PBEsol+DMFT at 600 K with a fixed double counting, paramagnetic run on Ti2HfN2 (R-3m, rhombohedral) finished: DMFT spectral gap in the paramagnetic state = 0.0 eV, DMFT mass enhancement = 1.20, linear specific-heat coefficient γ (DMFT, per f.u.) = 5.3 mJ/(mol K²), DMFT instantaneous local magnetic moment = 1.546 μ_B, long-lived local magnetic moment (DMFT) = 0.10 μ_B
r2SCAN+DMFT at 600 K with a fixed double counting, paramagnetic run on Ti3TlC (Pm-3m) finished: DMFT spectral gap in the paramagnetic state = 0.0 eV, DMFT mass enhancement = 1.34, linear specific-heat coefficient γ (DMFT, per f.u.) = 14.3 mJ/(mol K²), largest DMFT instantaneous local moment m_inst along the spin quantisation axis = 1.59 μ_B, maximum single-axis long-lived local moment of the paramagnetic phase from DMFT = 0.23 μ_B